Calculated properties

Cd4Te3Se (P-43m) by HSE06+D3 => atomic volume 32.0 Å³/atom
Ruddlesden–Popper Ba3Zr2O7 by r2SCAN+rVV10 => mass density 6.13 g/cc, formation energy ΔEcp relative to the most competing phases -1 meV per atom, cohesive energy per atom 6.74 eV per atom
CuPSe (Pnma) by r2SCAN+rVV10 => atomic volume 19.1 Å³/atom
alpha-Na2MgPb, (0001) surface by r2SCAN+rVV10 => surface formation energy 0.30 J m-2
orthorhombic Ba2Sn3Sb6 (Pnma) by r2SCAN+rVV10 => atomic volume 33.6 Å³/atom
orthorhombic SrBi2 (Cmcm), (010) surface by r2SCAN+rVV10 => electron work function 3.34 eV
orthorhombic Sc3WO7 (C2221) by r2SCAN => formation energy per atom -3.26 eV per atom
luzonite-type In0.75Ga0.25As (P-43m) by r2SCAN => atomic volume 27.0 Å³/atom
4H-carborundum, B-for-C substitution by r2SCAN, against HSE06's band edges => energy separation between the deepest defect level and the nearest band edge 0.86 eV, dopant acceptor ionization energy EA − EV 0.86 eV
colquiriite-type LiCaGaF6 by HSE06 => computed band-gap energy 9.23 eV
orthorhombic Y3WO7 (C2221) by r2SCAN (remark: the magnetic order is undecided) => net spin moment 0.09 μB/atom
SnSi4Te4Se (R3m), (0001) surface by r2SCAN+rVV10 (remark: may be polar) => surface formation energy 0.30 J m-2
Mg2TeO5 (C2/c), (100) surface by the study of adsorption in HSE06 (starting from r2SCAN's structures) => H adsorption energy (HSE06) -0.021 eV
K2ZnTe2 (Ibam) by r2SCAN+rVV10 => K0 21 GPa
YWN3 (C2/c) by HSE06 => computed minimum vertical gap between the valence and conduction bands 3.55 eV, computed band-gap energy (incl. SOC) 3.37 eV
Hf20Ag3Sn12Bi (P-31m) by r2SCAN => computed band-gap energy 0.00 eV